Calculated properties

Within PBE, the (110) surface plane of B2 CoAl (12.0 Å film) (remark: doubtful: it includes the strain energy of another functional's geometry) is found to have a surface energy per unit area of 2.11 J/m2.
A neutral Pb vacancy (V(Pb)) in PbGeO3 (R3c, rhombohedral) (30-atom cell) was studied in PBE, where its mean radial displacement of the defect's first coordination shell (positive outward) equals 0.044 Å and its maximum displacement of a host atom from its unrelaxed position equals 0.739 Å.
The (11-20) surface plane of Al4P2AsSb (R3m, rhombohedral) (6.1 Å film) was studied in revPBE, where its ionisation energy equals 4.88 eV.
Within HSE06@PBE, the (110) surface plane of Cd3SeS2 (Cmc2_1, orthorhombic) (12.6 Å film) is found to have a calculated band gap of 2.34 eV.